DFT results

1. monoclinic ordered PbSe0.25Te0.75 (C2/m): DFT-PBEsol calculated band gap 0.48 eV
2. monoclinic InSb3SeTe5 (Pm): vdW-DF-C09 calculated band gap 0.00 eV